{"compound": "NaCa2Lu2AsS4", "space_group": "C2/m", "method": "r2SCAN", "volumetric mass density [g/cm3]": 4.85, "energy above the convex hull of competing phases [meV atom⁻¹]": 56, "E_coh per atom [eV/atom]": 4.97}
{"compound": "BeP2", "space_group": "Pna21", "measured": "BeP2 (phase not stated): density = 2.49 g/cm³", "method": "r2SCAN", "volumetric mass density [g/cm3]": 2.39, "energy above the convex hull of competing phases [meV atom⁻¹]": 24, "E_coh per atom [eV/atom]": 3.90}
{"compound": "LiGe", "space_group": "I4_1/amd", "measured": "LiGe (I41/a): density = 3.75 g/cm³", "method": "r2SCAN", "volumetric mass density [g/cm3]": 4.21, "energy above the convex hull of competing phases [meV atom⁻¹]": 47, "E_coh per atom [eV/atom]": 2.98, "density of states at the Fermi level [per eV per atom]": 0.26}
{"compound": "Y2ZrO5", "space_group": "Cmcm", "method": "r2SCAN", "volumetric mass density [g/cm3]": 4.63, "energy above the convex hull of competing phases [meV atom⁻¹]": 49, "E_coh per atom [eV/atom]": 7.30}
{"compound": "FeBe3Al2", "space_group": "P6_3/mmc", "method": "r2SCAN", "volumetric mass density [g/cm3]": 3.59, "energy above the convex hull of competing phases [meV atom⁻¹]": 92, "E_coh per atom [eV/atom]": 3.98, "density of states at the Fermi level [per eV per atom]": 0.10}
{"compound": "OF2", "space_group": "Imm2", "method": "rev-vdW-DF2", "volumetric mass density [g/cm3]": 1.89, "energy above the convex hull of competing phases [meV atom⁻¹]": 116}
{"compound": "K4Na3LiSi8", "space_group": "P21/c", "method": "r2SCAN", "volumetric mass density [g/cm3]": 1.71, "energy above the convex hull of competing phases [meV atom⁻¹]": 31, "E_coh per atom [eV/atom]": 2.95}
{"compound": "MnFe2Rh", "space_group": "F-43m", "method": "r2SCAN", "volumetric mass density [g/cm3]": 8.48, "energy above the convex hull of competing phases [meV atom⁻¹]": 156, "E_coh per atom [eV/atom]": 4.57, "density of states at the Fermi level [per eV per atom]": 0.97}
{"compound": "GeMoO4", "space_group": "Cmmm", "method": "r2SCAN+U", "volumetric mass density [g/cm3]": 6.20, "energy above the convex hull of competing phases [meV atom⁻¹]": 30}
{"compound": "RbBaSnNbO6", "space_group": "P4/nmm", "method": "r2SCAN", "volumetric mass density [g/cm3]": 6.44, "energy above the convex hull of competing phases [meV atom⁻¹]": 5, "E_coh per atom [eV/atom]": 5.56}
{"compound": "Nb2VGe2", "space_group": "P4/mbm", "method": "PBEsol", "volumetric mass density [g/cm3]": 8.14, "energy above the convex hull of competing phases [meV atom⁻¹]": 92, "density of states at the Fermi level [per eV per atom]": 0.71}
{"compound": "YAs", "space_group": "F-43m", "measured": "YAs (Fm-3m): cohesive energy = 1043 kJ/mol, or 5.405 eV per atom (heats of formation); YAs (cubic, Fm-3m): density = 5.59 g/cm³", "method": "r2SCAN", "volumetric mass density [g/cm3]": 4.05, "E_coh per atom [eV/atom]": 4.76}
{"compound": "Sr2Pd", "space_group": "Pnma", "method": "r2SCAN", "volumetric mass density [g/cm3]": 4.77, "energy above the convex hull of competing phases [meV atom⁻¹]": 51, "E_coh per atom [eV/atom]": 2.97, "density of states at the Fermi level [per eV per atom]": 0.38}
{"compound": "SnSe", "space_group": "P-43m", "system": "no spin", "measured": "SnSe (Pnma): cohesive energy = 619 kJ/mol (heats of formation); SnSe (orthorhombic, Pnma): density = 6.174 g/cm³", "method": "r2SCAN", "volumetric mass density [g/cm3]": 5.89, "E_coh per atom [eV/atom]": 3.30}
{"compound": "K2TaSbO6", "space_group": "P23", "method": "r2SCAN", "volumetric mass density [g/cm3]": 5.26, "energy above the convex hull of competing phases [meV atom⁻¹]": 33, "E_coh per atom [eV/atom]": 5.25}
{"compound": "LiAgSb2Se4", "space_group": "P2_1/m", "method": "r2SCAN", "volumetric mass density [g/cm3]": 5.31, "energy above the convex hull of competing phases [meV atom⁻¹]": 8, "E_coh per atom [eV/atom]": 2.93}
{"compound": "LiGaTi2O6", "space_group": "R3", "method": "r2SCAN", "volumetric mass density [g/cm3]": 4.50, "energy above the convex hull of competing phases [meV atom⁻¹]": 40, "E_coh per atom [eV/atom]": 5.94}
{"compound": "GdTiMoO6", "space_group": "P2_12_12_1", "method": "r2SCAN+U", "volumetric mass density [g/cm3]": 6.19, "energy above the convex hull of competing phases [meV atom⁻¹]": 16}
{"compound": "Rh2PdSi", "space_group": "Pnma", "method": "r2SCAN", "volumetric mass density [g/cm3]": 10.31, "energy above the convex hull of competing phases [meV atom⁻¹]": 54, "E_coh per atom [eV/atom]": 5.43, "density of states at the Fermi level [per eV per atom]": 0.66}
{"compound": "LiCu2VO4", "space_group": "I-42m", "method": "r2SCAN+U", "volumetric mass density [g/cm3]": 4.58, "energy above the convex hull of competing phases [meV atom⁻¹]": 10}
{"compound": "Li12Ca2La2Te3", "space_group": "P4/nmm", "method": "PBEsol", "volumetric mass density [g/cm3]": 2.85, "energy above the convex hull of competing phases [meV atom⁻¹]": 24, "density of states at the Fermi level [per eV per atom]": 0.48}
{"compound": "AlTi3V2N3", "space_group": "P4/mmm", "method": "r2SCAN", "volumetric mass density [g/cm3]": 5.11, "energy above the convex hull of competing phases [meV atom⁻¹]": 42, "E_coh per atom [eV/atom]": 5.95, "density of states at the Fermi level [per eV per atom]": 0.48}
{"compound": "half-Heusler TiFeSb", "method": "r2SCAN", "volumetric mass density [g/cm3]": 6.94, "energy above the convex hull of competing phases [meV atom⁻¹]": 22, "E_coh per atom [eV/atom]": 4.32, "density of states at the Fermi level [per eV per atom]": 0.40}
{"compound": "ordered Hg0.75Zn0.25Au2O4", "space_group": "C2", "method": "r2SCAN+rVV10", "volumetric mass density [g/cm3]": 11.68, "energy above the convex hull of competing phases [meV atom⁻¹]": 20, "E_coh per atom [eV/atom]": 3.25}